At the DFT (r2SCAN) level, Pd2AuZn4 (I4/mmm) shows an ε″ (interband, 0.5 eV) of 123, an ε″ (interband, 0.75 eV) of 61, an ε″ (interband, 1 eV) of 36, an ε″ (interband, 1.25 eV) of 21, an ε″ (interband, 1.5 eV) of 17 and an ε″ (interband, 2 eV) of 7.0.
According to DFT (r2SCAN), La2Ni4InAs3 (P-4m2) has an absorption cross section per unit volume of a small sphere in water from 400 to 700 nm of 17 μm²/μm³ and an absorption cross section per unit volume of a small sphere in water from 700 to 1350 nm of 8.4 μm²/μm³.
At the r²SCAN+rVV10 level, monoclinic UAc2Sr3P6 (C2/m, #12) shows an atomic volume of 28.3 Å³ per atom.
At the DFT (r2SCAN) level, monoclinic BiSrO3 (C2/m, #12) shows an electron occupation of the 6s subshell per bismuth atom of 1.4, a VBM-referenced center of mass of the occupied Bi 6s partial DOS of -8.96 eV, an electron occupation of the 6p subshell per bismuth atom of 1.2, a VBM-referenced center of mass of the occupied Bi 6p partial DOS of -4.66 eV, an electron occupation of the 2p subshell per oxygen atom of 5.1 and a VBM-referenced center of mass of the occupied O 2p partial DOS of -2.85 eV.